Simulation summary

With HSE, we obtain for Mg3ZnO4 (Pmn21) a calculated bandgap of 4.51 eV.
Calculations on the (0001) surface of Sc4Zr15N20 (R-3m) with r²SCAN yield a work function φ of 7.31 eV.